1. VPtSi [P63/mmc]: r2SCAN V/N 14.3 Å3/atom
2. Na2CdSnCl6 [R3]: r2SCAN calculated minimum direct band gap 3.459 eV
3. ScAlN2 [R-3m], -0.8% axial strain in the [11-20] direction: PBEsol V/N 9.7 Å3/atom
4. GdSc4 [I4/mmm]: HSE06 calculated Eg 0.00 eV